DFT results

At the r2SCAN+D4 level, a (01-1)-oriented surface of triclinic (C16H17ONTe)(C16H17O2N) (#1) shows a surface energy of 0.09 J/m².
According to DFT (r2SCAN), a (11-1)-oriented surface of monoclinic LiCaAlN2 (#14) (remark: may be polar) has a surface energy of 1.33 J/m².